Relaxed structures from a DFT study of Be on Si's site at the C core of the 90° Shockley partial in SiC (F-43m)

They can include metastable forms and reference structures, such as a clean host or a free molecule. Learned potentials proposed many of the starting structures, and made any amorphous part.

The defect in the dipole's cell (BeC288Si287, charge -2), relaxed in r2SCAN:
576
Lattice="15.0888 -15.1411 0.0158 16.9147 15.1411 -0.0209 0 0 12.3218" pbc="T T T"
C 8.444 -7.875 0.013
Si 15.608 -7.254 0.005
C 15.644 -5.364 0.005
C 20.928 -5.382 0.007
Si 22.703 -4.772 0.026
Si 6.6 -4.695 0.009
Si 17.434 -4.732 0.005
C 22.754 -2.902 0.025
C 27.839 -2.913 0.007
C 6.523 -2.802 0.004
C 17.536 -2.846 0.002
Si 2.872 -2.196 0.01
Si 14.035 -2.197 0.003
Si 19.343 -2.219 -0.001
C 2.615 -0.308 0.031
C 14.293 -0.314 0.004
Si 0.807 0.321 0.003
Si 6.05 0.362 0.015
C 16.28 2.211 0
C 27.273 2.162 -0.002
Si 18.089 2.837 -0.001
Si 12.826 2.9 0
C 18.156 4.732 0.002
C 23.552 4.691 0.019
C 12.868 4.764 0.005
Si 19.958 5.348 0.007
Si 25.352 5.33 0.004
Si 14.631 5.378 0.003
C 9.339 7.243 -0.002
C 14.637 7.255 0.006
C 19.968 7.252 0.002
Si 11.102 7.862 0.021
Si 16.401 7.888 0
Si 21.758 7.885 0.006
C 11.077 9.721 0.05
C 16.363 9.774 -0.005
C 21.731 9.791 -0.005
Si 12.82 10.364 0.006
Si 18.126 10.408 -0.008
C 18.03 12.298 -0.016
Si 14.461 12.911 -0.019
Si 10.914 0.502 0.138
Si 23.575 2.741 0.086
Si 24.52 -2.271 0.181
C 25.052 -0.484 0.57
Si 8.813 0.506 1.165
C 26.579 -0.482 1.307
C 9.409 -2.73 1.448
C 13.051 -12.934 1.544
Si 14.808 -12.297 1.548
C 14.738 -10.406 1.547
C 20.031 -10.367 1.53
Si 11.127 -9.803 1.548
Si 16.504 -9.772 1.546
C 11.133 -7.88 1.544
C 16.491 -7.886 1.545
C 21.776 -7.882 1.538
Si 12.929 -7.252 1.546
Si 18.262 -7.249 1.544
C 18.291 -5.372 1.544
C 7.55 -5.294 1.545
C 12.966 -5.35 1.546
Si 9.366 -4.66 1.507
Si 14.772 -4.728 1.546
Si 20.069 -4.748 1.548
C 20.147 -2.877 1.541
C 14.877 -2.837 1.548
Si 11.338 -2.15 1.526
Si 16.7 -2.204 1.541
C 22.191 -0.409 1.503
C 16.936 -0.319 1.529
Si 18.778 0.303 1.507
Si 30.162 0.311 1.51
C 3.261 2.229 1.532
C 13.648 2.22 1.541
C 18.967 2.196 1.531
C 8.449 2.32 1.465
Si 26.237 2.721 1.544
Si 15.43 2.849 1.542
Si 20.817 2.789 1.538
Si 4.982 2.905 1.515
Si 10.201 2.949 1.524
C 15.497 4.736 1.543
C 20.851 4.705 1.543
C 26.256 4.68 1.533
C 10.22 4.796 1.538
Si 6.697 5.406 1.507
Si 11.99 5.384 1.544
Si 17.28 5.365 1.541
C 17.291 7.258 1.54
C 22.669 7.253 1.547
Si 13.746 7.877 1.546
Si 19.073 7.888 1.54
C 13.713 9.75 1.547
C 19.041 9.786 1.534
Si 15.458 10.398 1.535
Si 20.82 10.43 1.534
C 15.369 12.281 1.521
Si 17.104 12.931 1.521
C 16.885 14.822 1.517
Si 23.546 -7.284 1.552
Si 7.545 -7.233 1.557
C 23.539 -5.442 1.562
Si 25.281 -4.808 1.629
C 3.824 -2.813 1.554
Si 26.94 -2.31 1.552
Si 21.931 -2.246 1.557
Si 5.608 -2.144 1.567
C 5.336 -0.256 1.612
C 11.756 -0.298 1.589
Si 3.479 0.344 1.562
Si 13.502 0.329 1.56
C 24.426 2.126 1.623
Si 22.666 5.316 1.567
C 11.989 7.243 1.555
C 25.242 -2.972 1.728
Be 23.915 0.255 1.674
C 9.091 -0.275 2.892
Si 8.6 -2.103 3.02
C 29.268 -0.334 3.009
Si 21.406 0.252 3.006
Si 27.36 0.266 2.95
Si 7.578 2.949 3.014
C 7.58 4.801 3.042
C 15.715 -12.927 3.086
Si 17.462 -12.287 3.091
C 12.051 -10.421 3.085
C 17.395 -10.403 3.086
Si 13.83 -9.784 3.085
Si 19.149 -9.76 3.08
C 8.443 -7.881 3.094
C 13.823 -7.887 3.085
C 19.131 -7.89 3.083
Si 15.607 -7.257 3.084
Si 20.896 -7.27 3.081
Si 10.235 -7.232 3.081
C 15.644 -5.367 3.084
C 20.901 -5.42 3.087
C 10.256 -5.3 3.069
Si 22.668 -4.83 3.095
Si 12.08 -4.704 3.086
Si 17.433 -4.734 3.084
Si 6.651 -4.638 3.092
C 22.656 -3.018 3.098
C 17.532 -2.85 3.082
C 27.845 -2.901 3.094
C 12.163 -2.804 3.096
C 6.645 -2.667 3.09
Si 2.864 -2.198 3.087
Si 14.025 -2.191 3.091
Si 19.333 -2.221 3.078
C 2.623 -0.307 3.085
C 14.295 -0.308 3.112
C 19.557 -0.339 3.062
Si 0.818 0.322 3.068
Si 10.864 0.348 3.091
Si 16.109 0.321 3.086
C 21.677 2.15 3.094
C 11.015 2.238 3.06
C 16.287 2.211 3.079
C 27.239 2.169 3.06
C 5.823 2.352 3.067
Si 23.568 2.693 3.14
Si 18.097 2.834 3.073
Si 29.019 2.815 3.056
Si 12.792 2.856 3.076
C 12.847 4.735 3.083
C 18.162 4.733 3.078
C 23.551 4.67 3.126
Si 19.965 5.35 3.081
Si 25.349 5.319 3.079
Si 9.343 5.403 3.073
Si 14.62 5.364 3.082
C 14.629 7.245 3.084
C 9.338 7.252 3.082
C 19.979 7.262 3.079
Si 11.106 7.854 3.099
Si 16.396 7.882 3.08
Si 21.774 7.901 3.083
C 11.089 9.699 3.123
C 16.359 9.77 3.075
C 21.762 9.83 3.074
Si 12.82 10.366 3.09
Si 18.122 10.405 3.072
C 18.025 12.295 3.062
Si 14.455 12.921 3.051
Si 6.013 0.501 3.214
Si 24.317 -2.281 3.303
C 23.754 -0.627 4.008
Si 8.106 0.512 4.25
C 22.244 -0.511 4.471
C 26.712 -0.387 4.547
C 8.438 2.321 4.549
C 13.037 -12.938 4.618
Si 14.803 -12.303 4.625
C 14.734 -10.411 4.627
C 20.03 -10.364 4.63
Si 11.145 -9.785 4.625
Si 16.501 -9.776 4.626
C 11.14 -7.872 4.621
C 16.487 -7.89 4.625
C 21.778 -7.882 4.621
Si 18.257 -7.256 4.623
Si 23.547 -7.277 4.637
Si 7.543 -7.236 4.633
Si 12.933 -7.25 4.623
C 12.97 -5.352 4.621
C 18.282 -5.382 4.625
C 23.544 -5.431 4.645
C 7.549 -5.299 4.631
Si 20.057 -4.769 4.624
Si 9.363 -4.664 4.621
Si 14.775 -4.73 4.624
C 20.117 -2.908 4.628
C 3.806 -2.832 4.621
C 14.883 -2.842 4.625
C 9.401 -2.733 4.618
Si 21.888 -2.328 4.625
Si 26.949 -2.275 4.624
Si 16.7 -2.205 4.621
Si 5.573 -2.145 4.627
C 16.937 -0.321 4.622
Si 3.417 0.335 4.644
Si 13.438 0.34 4.648
Si 18.754 0.308 4.599
Si 30.143 0.308 4.563
C 3.254 2.229 4.62
C 13.636 2.222 4.621
C 18.954 2.201 4.617
Si 15.427 2.845 4.617
Si 20.794 2.804 4.613
Si 26.331 2.798 4.631
Si 4.978 2.91 4.619
Si 10.195 2.903 4.598
C 15.494 4.734 4.621
C 20.843 4.715 4.626
C 26.28 4.711 4.618
C 10.216 4.767 4.609
Si 22.656 5.327 4.638
Si 6.699 5.403 4.593
Si 11.984 5.373 4.625
Si 17.279 5.362 4.618
C 11.986 7.236 4.637
C 17.29 7.254 4.619
C 22.665 7.258 4.628
Si 13.746 7.871 4.626
Si 19.072 7.883 4.618
C 13.714 9.743 4.625
C 19.037 9.779 4.612
Si 15.458 10.398 4.613
Si 20.814 10.42 4.612
C 15.368 12.286 4.598
Si 17.105 12.932 4.599
C 16.888 14.824 4.581
Si 25.303 -4.822 4.679
C 25.289 -2.992 4.729
Si 11.294 -2.153 4.651
C 5.163 -0.282 4.68
C 11.573 -0.268 4.694
C 24.562 2.138 4.742
Si 24.958 0.246 4.989
C 7.825 -0.283 5.96
C 10.27 -5.327 6.149
Si 8.318 -2.137 6.092
C 19.612 -0.341 6.117
C 29.36 -0.339 6.12
Si 21.487 0.241 6.06
Si 27.554 0.257 6.076
C 21.687 2.151 6.143
C 5.874 2.256 6.143
Si 7.588 2.935 6.101
C 7.579 4.789 6.128
Si 9.345 5.39 6.148
C 18.03 12.298 6.143
Si 14.465 12.909 6.14
C 15.709 -12.927 6.167
Si 17.456 -12.285 6.17
C 12.054 -10.415 6.168
C 17.395 -10.398 6.167
Si 13.833 -9.781 6.168
Si 19.148 -9.742 6.162
C 8.442 -7.88 6.175
C 13.822 -7.883 6.166
C 19.137 -7.871 6.164
Si 15.606 -7.255 6.166
Si 20.908 -7.251 6.162
Si 10.239 -7.242 6.162
C 15.642 -5.365 6.167
C 20.928 -5.384 6.168
Si 22.705 -4.778 6.183
Si 6.599 -4.695 6.17
Si 12.089 -4.716 6.161
Si 17.431 -4.735 6.165
C 22.755 -2.903 6.188
C 27.845 -2.915 6.167
C 6.523 -2.802 6.165
C 12.193 -2.823 6.161
C 17.53 -2.848 6.166
Si 2.872 -2.196 6.169
Si 14.034 -2.197 6.164
Si 19.333 -2.223 6.156
C 2.616 -0.308 6.19
C 14.292 -0.314 6.165
Si 0.808 0.321 6.16
Si 16.096 0.321 6.153
Si 6.05 0.362 6.176
C 16.28 2.21 6.16
C 27.269 2.156 6.163
C 11.072 2.346 6.153
Si 23.546 2.747 6.217
Si 18.088 2.837 6.154
Si 29.038 2.825 6.151
Si 12.826 2.899 6.161
C 18.156 4.732 6.161
C 23.548 4.682 6.187
C 12.868 4.764 6.166
Si 19.957 5.348 6.163
Si 25.35 5.325 6.16
Si 14.631 5.378 6.163
C 9.34 7.241 6.158
C 14.636 7.255 6.165
C 19.968 7.251 6.162
Si 11.104 7.855 6.181
Si 16.401 7.887 6.159
Si 21.758 7.884 6.164
C 11.081 9.711 6.208
C 16.362 9.774 6.155
C 21.73 9.79 6.155
Si 12.822 10.36 6.165
Si 18.126 10.408 6.151
Si 24.524 -2.288 6.296
Si 10.914 0.501 6.298
C 25.099 -0.481 6.813
Si 8.813 0.506 7.325
C 26.614 -0.488 7.499
C 9.408 -2.731 7.609
C 8.449 2.319 7.626
C 13.055 -12.935 7.703
Si 14.812 -12.297 7.708
C 14.739 -10.406 7.707
C 20.031 -10.367 7.691
Si 11.128 -9.807 7.71
Si 16.505 -9.771 7.707
C 11.13 -7.885 7.706
C 16.491 -7.885 7.706
C 21.777 -7.883 7.699
Si 12.928 -7.255 7.707
Si 23.548 -7.288 7.711
Si 7.544 -7.233 7.717
Si 18.263 -7.249 7.704
C 12.965 -5.352 7.708
C 18.292 -5.37 7.705
C 23.542 -5.446 7.721
C 7.549 -5.295 7.706
Si 20.071 -4.751 7.706
Si 9.366 -4.661 7.668
Si 14.771 -4.73 7.707
C 20.149 -2.87 7.703
C 3.824 -2.812 7.714
C 14.875 -2.837 7.71
Si 21.932 -2.272 7.716
Si 26.961 -2.328 7.718
Si 11.337 -2.151 7.687
Si 16.696 -2.204 7.703
Si 5.608 -2.144 7.727
C 22.172 -0.382 7.66
C 11.755 -0.298 7.75
C 16.928 -0.319 7.693
Si 3.479 0.343 7.722
Si 13.501 0.329 7.72
Si 18.757 0.308 7.666
Si 30.172 0.311 7.666
C 3.261 2.229 7.692
C 13.648 2.22 7.702
C 18.96 2.198 7.693
Si 26.266 2.721 7.709
Si 15.429 2.849 7.702
Si 20.802 2.798 7.696
Si 4.982 2.905 7.676
Si 10.201 2.948 7.685
C 15.496 4.737 7.703
C 20.848 4.709 7.704
C 26.244 4.668 7.697
C 10.22 4.795 7.699
Si 22.657 5.324 7.725
Si 6.698 5.404 7.668
Si 11.99 5.383 7.706
Si 17.279 5.365 7.701
C 11.989 7.242 7.718
C 17.291 7.258 7.701
C 22.667 7.254 7.708
Si 13.747 7.875 7.707
Si 19.073 7.888 7.7
C 13.713 9.749 7.708
C 19.04 9.786 7.695
Si 15.46 10.396 7.696
Si 20.82 10.43 7.694
C 15.371 12.28 7.682
Si 17.106 12.93 7.682
C 16.89 14.821 7.675
Si 25.29 -4.825 7.782
C 5.336 -0.256 7.772
C 24.382 2.114 7.817
C 25.258 -2.986 7.862
Si 23.925 0.231 8.047
C 9.091 -0.275 9.053
Si 27.416 0.265 9.122
C 15.717 -12.926 9.247
C 12.053 -10.42 9.247
C 17.396 -10.402 9.246
Si 13.833 -9.783 9.246
Si 19.15 -9.759 9.241
C 13.824 -7.886 9.246
C 19.132 -7.888 9.243
Si 15.608 -7.255 9.245
Si 20.897 -7.27 9.242
Si 10.235 -7.232 9.243
C 15.645 -5.366 9.245
C 20.904 -5.417 9.247
C 10.256 -5.3 9.23
Si 12.08 -4.704 9.247
Si 17.434 -4.734 9.245
C 17.534 -2.848 9.243
Si 2.865 -2.198 9.248
Si 19.332 -2.222 9.242
Si 8.599 -2.103 9.181
C 2.624 -0.307 9.246
C 19.546 -0.335 9.222
C 29.294 -0.335 9.169
Si 0.821 0.322 9.229
Si 21.351 0.264 9.194
C 11.015 2.238 9.221
C 16.285 2.212 9.241
C 27.25 2.167 9.22
C 5.823 2.352 9.228
Si 18.093 2.838 9.238
Si 29.031 2.818 9.218
Si 7.578 2.949 9.175
Si 12.792 2.856 9.238
C 12.847 4.735 9.245
C 18.16 4.734 9.24
C 7.58 4.801 9.203
Si 25.352 5.325 9.246
Si 9.343 5.403 9.235
Si 14.621 5.363 9.243
Si 19.962 5.353 9.245
C 14.629 7.244 9.246
C 9.338 7.252 9.244
C 19.978 7.264 9.24
Si 16.397 7.882 9.241
Si 21.773 7.904 9.244
C 16.359 9.77 9.237
C 21.761 9.831 9.234
Si 18.122 10.405 9.233
C 18.025 12.295 9.224
Si 14.462 12.917 9.215
Si 17.463 -12.286 9.251
C 8.442 -7.881 9.255
Si 22.672 -4.84 9.255
Si 6.651 -4.637 9.252
C 22.675 -3.019 9.254
C 27.85 -2.906 9.263
C 12.162 -2.804 9.257
C 6.645 -2.667 9.251
Si 14.024 -2.19 9.253
C 14.292 -0.307 9.274
Si 10.864 0.348 9.252
Si 16.104 0.323 9.25
C 21.661 2.157 9.261
C 23.546 4.686 9.287
Si 11.107 7.854 9.262
C 11.089 9.701 9.288
Si 12.823 10.362 9.255
Si 24.36 -2.344 9.426
Si 6.013 0.501 9.375
Si 23.542 2.754 9.352
C 23.849 -0.511 9.896
Si 8.106 0.512 10.411
C 22.309 -0.502 10.578
C 26.752 -0.378 10.692
Si 30.153 0.309 10.73
C 8.438 2.321 10.71
C 16.893 14.824 10.743
C 13.042 -12.937 10.779
Si 14.806 -12.301 10.786
C 14.736 -10.409 10.787
C 20.03 -10.364 10.791
Si 11.147 -9.783 10.789
Si 16.503 -9.774 10.787
C 11.141 -7.87 10.782
C 16.489 -7.887 10.786
C 21.778 -7.881 10.782
Si 18.26 -7.253 10.784
Si 23.548 -7.277 10.8
Si 7.543 -7.232 10.796
Si 12.934 -7.248 10.785
C 12.971 -5.351 10.782
C 18.287 -5.376 10.786
C 23.543 -5.43 10.808
C 7.549 -5.297 10.791
Si 20.064 -4.762 10.787
Si 25.298 -4.814 10.845
Si 9.363 -4.662 10.783
Si 14.776 -4.729 10.785
C 20.136 -2.893 10.784
C 3.806 -2.831 10.783
C 14.884 -2.841 10.785
C 9.401 -2.732 10.779
Si 21.914 -2.326 10.782
Si 26.949 -2.266 10.792
Si 11.294 -2.153 10.812
Si 16.701 -2.204 10.784
Si 5.573 -2.145 10.788
C 5.162 -0.282 10.842
C 16.936 -0.319 10.783
Si 3.417 0.335 10.806
Si 13.437 0.34 10.81
Si 18.75 0.311 10.772
C 3.254 2.229 10.781
C 13.636 2.222 10.783
C 18.952 2.204 10.781
Si 15.427 2.846 10.78
Si 20.79 2.809 10.793
Si 26.337 2.801 10.795
Si 4.978 2.911 10.78
Si 10.195 2.904 10.759
C 15.494 4.734 10.783
C 20.843 4.718 10.789
C 26.282 4.714 10.779
C 10.216 4.768 10.77
Si 22.653 5.339 10.811
Si 6.699 5.403 10.754
Si 11.984 5.374 10.787
Si 17.279 5.362 10.782
C 11.986 7.238 10.8
C 17.29 7.255 10.781
C 22.664 7.264 10.788
Si 13.746 7.87 10.788
Si 19.072 7.884 10.781
C 13.715 9.742 10.789
C 19.037 9.78 10.773
Si 15.459 10.398 10.776
Si 20.814 10.421 10.773
C 15.369 12.286 10.763
Si 17.106 12.932 10.762
C 25.273 -2.975 10.899
C 11.573 -0.268 10.856
C 24.563 2.145 10.889
Si 24.998 0.247 11.133
C 7.825 -0.283 12.121
Si 27.555 0.262 12.241
C 15.709 -12.926 12.33
Si 17.456 -12.285 12.332
C 12.057 -10.412 12.329
C 17.395 -10.398 12.328
Si 13.834 -9.779 12.329
Si 19.148 -9.741 12.323
C 13.824 -7.882 12.327
C 19.137 -7.87 12.325
Si 10.24 -7.24 12.324
Si 20.908 -7.249 12.324
C 10.272 -5.324 12.31
Si 12.09 -4.714 12.322
C 12.194 -2.822 12.322
Si 8.318 -2.137 12.253
C 19.631 -0.34 12.265
C 29.363 -0.337 12.282
Si 21.546 0.244 12.257
Si 16.098 0.321 12.316
C 21.702 2.154 12.304
C 5.874 2.257 12.304
C 11.071 2.347 12.314
Si 29.036 2.827 12.311
Si 7.588 2.936 12.262
C 7.579 4.79 12.289
Si 9.345 5.392 12.309
